At the SevenNet-0 (machine-learned potential) level, In1 N5 Sc3 Y1 (space group R3m) ((0001)-plane biaxial strain: +3.6%) shows a V/N of 13 Å3/atom. At the PET-MAD-S 1.6+D3(BJ) (machine-learned potential) level, Ga4TeSeS2 (space group P3m1) shows a V/N of 24 Å3/atom. According to PET-OMAD-S (machine-learned potential), Ga2 N1 P1 (space group P3m1) has a V/N of 15 Å3/atom. At the rev-vdW-DF2 level, ordered WS0.5SeTe0.5 (space group P3m1) (ordered, space group P3m1, 5% unlike pairs) shows a V/N of 21 Å3/atom. According to PET-OMAD-S (machine-learned potential), Ta3NbWMo3 (space group Cmm2) (-0.5% biaxial strain in the (001) plane) has a V/N of 16 Å3/atom. At the rigid-ion Morse (force field) level, MgZnO2 (space group P3m1) shows a V/N of 12 Å3/atom. At the rev-vdW-DF2 level, ordered W0.5Mo0.5TaS4 (space group P3m1) shows a V/N of 19 Å3/atom. According to AM05, Ba1 O6 Pb1 Ti2 (space group Pmm2) ((100)-plane biaxial strain: +3%) (remark: doubtful: it relaxed to a cell whose proportions differ from the given one's by over 8%) has a V/N of 13 Å3/atom.